Simulation summary

Within ωB97M-V//ωB97X-D3(BJ), an intermediate of the gas-phase oxygen transfer WO3 + CO → WO2 + CO2 (spin singlet, original and newly formed bonds coexisting) (remark: not checked against measurements) is found to have an enthalpy at 298 K relative to the separated reactants of -77.0 kJ/mol. Within ωB97M-V//ωB97X-D3(BJ), the reactant complex of the gas-phase protolysis WH2Cp2 + CH3OH → WH2(CH3O)Cp + CpH (singlet) (remark: not checked against measurements) is found to have an enthalpy at 298 K relative to the separated reactants of -30.0 kJ/mol. the reactant complex of the gas-phase reaction Si(CH3)3(NHSi(CH3)3) + cyclo[OSiH2OSiH2] → Si(CH3)3(NHSiH2OSiH2OSi(CH3)3) (singlet; second reactant: a molecular model of a siloxane ring of two Si; surface modeled: silica) was studied in PW6B95-D3(BJ)//ωB97X-D3(BJ) (remark: not checked against measurements), where its enthalpy at 298 K relative to the separated reactants equals -26.7 kJ/mol. the reactant complex of the gas-phase abstraction Ru(dmpd)2 + H → Ru(CH3C(CH2)CHC(CH2)CH2)(dmpd) + H2 (doublet; dmpd: 2,4-dimethylpentadienyl) was studied in ωB97M-V//ωB97X-D3(BJ) (remark: not checked against measurements), where its enthalpy at 298 K relative to the separated reactants equals -68.9 kJ/mol. Within ωB97M-V//ωB97X-D3(BJ), the prereactive complex in the gas-phase abstraction reaction of Cl atoms with SiH3N(CH3)2 forming SiH3N(CH2)(CH3) and HCl (spin multiplicity 2) (remark: not checked against measurements) is found to have an enthalpy at 298 K relative to the separated reactants of -83.5 kJ/mol. Within ωB97M-V//ωB97X-D3(BJ), the reactant complex of the gas-phase oxidative addition Ir(acac)(CO) + H2O → IrH(acac)(OH)(CO) (singlet; acac: acetylacetonate) (remark: not checked against measurements) is found to have an enthalpy at 298 K relative to the separated reactants of -123.9 kJ/mol. Within r2SCAN-D4//ωB97X-D3(BJ), an intermediate minimum on the potential energy surface for the gas-phase ligand exchange TaCl5 + AlH3 → TaHCl4 + AlH2Cl (spin singlet, original and newly formed bonds coexisting) (remark: not checked against measurements) is found to have an enthalpy at 298 K relative to the separated reactants of -128.0 kJ/mol. Within PBE0-D3(BJ)//ωB97X-D3(BJ) (ωB97X-V for some structures), the reactant complex of the gas-phase protolysis Ni(tmeda)Cl2 + N2H4 → Ni(NH2NH)(tmeda)Cl + HCl (triplet; tmeda: tetramethylethylenediamine) (remark: not checked against measurements) is found to have an enthalpy at 298 K relative to the separated reactants of -83.2 kJ/mol. an intermediate of the gas-phase silylation Rh(hfac)(CO)2 + Si2H6 → Rh(SiH3)(CO)2 + SiH3OC(CF3)(CHC(CF3)(O)) (singlet, whose only reacting bonds are the old Rh-O and the new Rh-Si; hfac: hexafluoroacetylacetonate) was studied in PW6B95-D3(BJ)//ωB97X-D3(BJ) (remark: not checked against measurements), where its enthalpy at 298 K relative to the separated reactants equals -31.1 kJ/mol. Within r2SCAN-D4//ωB97X-D3(BJ), the post-reactive complex for AlF3 + Al(CH3)2Cl → AlClF2 + Al(CH3)2F (ligand exchange, gas phase) (in the singlet electronic state) (remark: not checked against measurements) is found to have an enthalpy at 298 K relative to the separated reactants of -204.8 kJ/mol. Within PBE0-D3(BJ)//ωB97X-D3(BJ), an intermediate minimum on the potential energy surface for the gas-phase ligand exchange CuCl + AlH3 → CuH + AlH2Cl (on the singlet surface but off the reaction path, with the old bonds as well as the new) (remark: not checked against measurements) is found to have an enthalpy at 298 K relative to the separated reactants of -186.2 kJ/mol. the entrance-channel complex of the gas-phase NbI5 + BH3 → NbHI4 + BH2I exchange reaction (in the singlet electronic state) was studied in ωB97M-V//ωB97X-D3(BJ) (remark: not checked against measurements), where its enthalpy at 298 K relative to the separated reactants equals -28.0 kJ/mol.